DFT results

Crystal	Space group	Method	Volume [Å3/atom]
Ta8Ag	I4/mmm	r²SCAN+D3(BJ)-ATM+SOC	17.8
orthorhombic cesium rubidium potassium iodide (CsRb<sub>2</sub>KI<sub>4</sub>)	Cmmm	DFT-LDA	44.1
tetragonal Hf<sub>4</sub>Nb<sub>4</sub>NiPd<sub>3</sub> intermetallic	I4mm	r2SCAN meta-GGA	17.8
cubic Au<sub>4</sub>InPd<sub>7</sub> intermetallic	P-43m	HSE06 hybrid DFT	19.6